First-principles data

compound & space group & functional & result & expt. \\
\hline
ThCs$_{2}$I$_{6}$ & Fm-3m & r2SCAN+rVV10 & ρ$_{calc}$ 4.91 g/cc; energy above the lowest-energy combination of other phases -60 meV/atom; E$_{coh}$ 3.50 eV per atom & - \\
LiBeH2(BH4) & P1 & PBE & ρ$_{calc}$ 0.49 g/cc; energy above the lowest-energy combination of other phases 79 meV/atom; E$_{coh}$ 2.96 eV per atom & - \\
thallium gallium selenide (TlGaSe$_2$) & I4/mcm, No. 140 & r2SCAN+rVV10 & ρ$_{calc}$ 6.94 g/cc; energy above the lowest-energy combination of other phases -81 meV/atom; E$_{coh}$ 3.37 eV per atom & density 6.72 g/cm³ (TlSe type, high-pressure form II, directly measured density) \\
PaUCo2 & Pmma & r2SCAN & ρ$_{calc}$ 13.54 g/cc; energy above the lowest-energy combination of other phases 90 meV/atom; E$_{coh}$ 5.40 eV per atom; DOS at the Fermi level 1.12 per eV per atom & - \\